VS2 (space group R-3m)
functional: r2SCAN+rVV10
remark: not the ground state; doubtful
V/N: 17.5 Å³ per atom

InAl$_3$As$_4$ (space group I$\bar{4}$2m, no. 121)
functional: PBEsol
calculated band gap: 1.26 eV

Hf$_2$SnPtSe$_8$ (space group P2/m, no. 10), under uniaxial strain of +1.2% in the [100] direction
functional: LDA
average DOS within approximately ±0.4 eV of the Fermi level: 0.271 states/eV per atom

TaWIr$_6$ (space group P$\bar{6}$m2, no. 187)
functional: HSE06
formation energy from the elements: -0.64 eV atom⁻¹

Ba2Nb2O7 (space group C2/m), at 16 GPa
functional: HSE06
calculated band gap: 4.15 eV

Zr$_2$Si (space group I4/mcm, no. 140), lattice parameters set to Zr$_2$Ge values
functional: HSE06
lowest q = 0 optical phonon frequency ν$_{opt}$ (minus sign if imaginary): 141.0 cm-1

HfTe$_2$ (space group P6$_3$mc, no. 186), under 6 GPa pressure
functional: rev-vdW-DF2
remark: without LO-TO splitting
maximum zone-center phonon frequency (no LO-TO splitting): 202 cm-1

MgYCu2 (space group P63/mmc)
functional: AM05+SOC
remark: doubtful: it includes the strain energy of another functional's geometry
formation energy from the elements: -0.17 eV atom⁻¹

hexagonal Pd$_2$Ge, biaxial ε$_∥$ = -3%, (0001) plane
functional: MS-B86bl
V/N: 14.7 Å³ per atom

NbCuNi6 (space group Cmmm), -3% biaxial strain in the (001) plane
functional: PET-OMAD-S (machine-learned potential)
elastic strain energy: 23.21 meV/atom
mean in-plane stress σ$_∥$ (positive = tensile): -10.93 GPa

TiMo$_3$S$_4$Te$_4$ (space group P3m1, no. 156), uniaxial [11$\bar{2}$0] strain of +1%, laterally clamped
functional: r2SCAN+D3(BJ)
remark: without LO-TO splitting
maximum zone-center phonon frequency (no LO-TO splitting): 428 cm-1

Ga$_6$Sb$_3$Se$_2$S (space group C2/m, no. 12)
functional: r2SCAN
bulk elastic modulus: 65 GPa